According to DFT-PBEsol, ZnPbSSe (space group R3m) (remark: doubtful: the cell is unstable against strain in DFT) has a stiffness matrix element C11 of 70.37 GPa, a stiffness matrix element C12 of 54.77 GPa, a stiffness matrix element C13 of 18.28 GPa, a stiffness matrix element C33 of 18.19 GPa and a stiffness matrix element C44 of 0.05 GPa.
At the MACE-MPA-0 (machine-learned potential) level, cubic MnIr2Sn (space group Fm-3m) (on the lattice of MnIr2Ga) shows a stiffness matrix element C11 of 290.6 GPa, a stiffness matrix element C12 of 358.8 GPa and a stiffness matrix element C44 of 164.6 GPa.
According to rev-vdW-DF2, MgGeO2 (space group I4mm) (remark: doubtful: the cell is unstable against strain in DFT) has a stiffness matrix element C11 of 94.10 GPa, a stiffness matrix element C12 of 113.6 GPa, a stiffness matrix element C13 of 35.68 GPa, a stiffness matrix element C33 of 96.29 GPa and a stiffness matrix element C44 of 15.38 GPa.
According to DFT-HSE06, TiPt2Al (space group P4/mmm) (on the lattice of TiCu2Al) (remark: doubtful: differences from other cells or methods may come from unequal k-meshes, smearings or other settings) has a stiffness matrix element C11 of 107.3 GPa, a stiffness matrix element C12 of 398.3 GPa, a stiffness matrix element C13 of 263.6 GPa, a stiffness matrix element C33 of 394.9 GPa and a stiffness matrix element C44 of 148.8 GPa.